Computed values

SrMg14NiO16 [P4/mmm] by r2SCAN+U -> average phonon frequency of the Sr atoms 216 cm⁻¹, average phonon frequency of the Mg atoms 324 cm⁻¹, average phonon frequency of the Ni atoms 221 cm⁻¹, average phonon frequency of the O atoms 418 cm⁻¹
strontium aluminum arsenide (Sr₃AlAs₃) [Cmce] by r2SCAN+rVV10 -> average phonon frequency of the Sr atoms 107 cm⁻¹, average phonon frequency of the Al atoms 297 cm⁻¹, average phonon frequency of the As atoms 137 cm⁻¹
NiFeTeO6 [P42nm] by r2SCAN+U -> average phonon frequency of the Ni atoms 275 cm⁻¹, average phonon frequency of the Fe atoms 248 cm⁻¹, average phonon frequency of the Te atoms 236 cm⁻¹, average phonon frequency of the O atoms 448 cm⁻¹
cesium neodymium telluride (CsNdTe₂) [R3̄m] by r2SCAN+rVV10 -> average phonon frequency of the Cs atoms 58 cm⁻¹, average phonon frequency of the Nd atoms 96 cm⁻¹, average phonon frequency of the Te atoms 91 cm⁻¹
Al₂SiTe [I4̄2d] by r2SCAN+rVV10 -> average phonon frequency of the Al atoms 264 cm⁻¹, average phonon frequency of the Si atoms 300 cm⁻¹, average phonon frequency of the Te atoms 108 cm⁻¹
potassium amide [P2₁/m] by r2SCAN+rVV10 -> average phonon frequency of the K atoms 118 cm⁻¹, average phonon frequency of the N atoms 354 cm⁻¹, average phonon frequency of the H atoms 1534 cm⁻¹
SnP2N4 [Cmm2] by r²SCAN -> average phonon frequency of the Sn atoms 124 cm⁻¹, average phonon frequency of the P atoms 582 cm⁻¹, average phonon frequency of the N atoms 648 cm⁻¹
barium chromium oxide (BaCr₂O₄) [Pmmn] by r2SCAN+U -> average phonon frequency of the Ba atoms 106 cm⁻¹, average phonon frequency of the Cr atoms 313 cm⁻¹, average phonon frequency of the O atoms 448 cm⁻¹
Na2Si2S5 [Cmcm] by r²SCAN -> average phonon frequency of the Na atoms 111 cm⁻¹, average phonon frequency of the Si atoms 398 cm⁻¹, average phonon frequency of the S atoms 245 cm⁻¹
HgInPSe [R3m] by r2SCAN+rVV10 -> DOS-weighted average phonon frequency ωav 154 cm⁻¹, first-moment Debye temperature 296 K, largest frequency gap in the phonon band structure 83 cm⁻¹, zero-point energy 28.7 meV/atom, constant-volume specific heat capacity at 298 K 0.220 J g⁻¹ K⁻¹
Hg₂GeSe₄ [I4̄] by r2SCAN+rVV10 -> average phonon frequency of the Hg atoms 59 cm⁻¹, average phonon frequency of the Ge atoms 198 cm⁻¹, average phonon frequency of the Se atoms 145 cm⁻¹
Al(OH)₂I·2H₂O [C2/c] by r2SCAN+rVV10 -> average phonon frequency of the Al atoms 428 cm⁻¹, average phonon frequency of the O atoms 465 cm⁻¹, average phonon frequency of the H atoms 1616 cm⁻¹, average phonon frequency of the I atoms 60 cm⁻¹
C₄H₁₂O₃P₂ [C2/c] by r2SCAN+rVV10 -> average phonon frequency of the C atoms 701 cm⁻¹, average phonon frequency of the H atoms 1590 cm⁻¹, average phonon frequency of the P atoms 551 cm⁻¹, average phonon frequency of the O atoms 478 cm⁻¹
AgSnO(PO₄) [C2/c] by r²SCAN -> average phonon frequency of the Ag atoms 91 cm⁻¹, average phonon frequency of the Sn atoms 204 cm⁻¹, average phonon frequency of the P atoms 628 cm⁻¹, average phonon frequency of the O atoms 490 cm⁻¹
MnAlSiO₅ [Pnnm] by r2SCAN+U -> average phonon frequency of the Mn atoms 290 cm⁻¹, average phonon frequency of the Al atoms 437 cm⁻¹, average phonon frequency of the Si atoms 587 cm⁻¹, average phonon frequency of the O atoms 521 cm⁻¹
Ba₃SeS₂ [Immm] by r2SCAN+rVV10 -> average phonon frequency of the Ba atoms 88 cm⁻¹, average phonon frequency of the Se atoms 115 cm⁻¹, average phonon frequency of the S atoms 172 cm⁻¹
yttrium silver telluride (YAg₃Te₃) [R3̄] by r2SCAN+rVV10 -> average phonon frequency of the Ag atoms 73 cm⁻¹, average phonon frequency of the Y atoms 115 cm⁻¹, average phonon frequency of the Te atoms 105 cm⁻¹
α-magnesium dichloride [R3̄m] by r2SCAN+rVV10 -> average phonon frequency of the Mg atoms 246 cm⁻¹, average phonon frequency of the Cl atoms 184 cm⁻¹
barium pyrovanadate [P1̄] by r²SCAN -> average phonon frequency of the Ba atoms 97 cm⁻¹, average phonon frequency of the V atoms 393 cm⁻¹, average phonon frequency of the O atoms 413 cm⁻¹
Heusler Ni₂NbGa by r²SCAN -> average phonon frequency of the Ni atoms 125 cm⁻¹, average phonon frequency of the Nb atoms 176 cm⁻¹, average phonon frequency of the Ga atoms 171 cm⁻¹
C2S [P2₁/c] by r²SCAN -> average phonon frequency of the Ca atoms 225 cm⁻¹, average phonon frequency of the Si atoms 594 cm⁻¹, average phonon frequency of the O atoms 458 cm⁻¹
ScFe6Ga6 [Immm] by r²SCAN -> average phonon frequency of the Sc atoms 186 cm⁻¹, average phonon frequency of the Fe atoms 229 cm⁻¹, average phonon frequency of the Ga atoms 158 cm⁻¹
strontium yttrium iridium oxide (Sr₃YIrO₆) [R3̄c] by r²SCAN -> average phonon frequency of the Sr atoms 144 cm⁻¹, average phonon frequency of the Y atoms 212 cm⁻¹, average phonon frequency of the Ir atoms 183 cm⁻¹, average phonon frequency of the O atoms 389 cm⁻¹
Ac₂NI₂Cl [Ibam] by r2SCAN+rVV10 -> average phonon frequency of the Ac atoms 92 cm⁻¹, average phonon frequency of the N atoms 411 cm⁻¹, average phonon frequency of the I atoms 74 cm⁻¹, average phonon frequency of the Cl atoms 185 cm⁻¹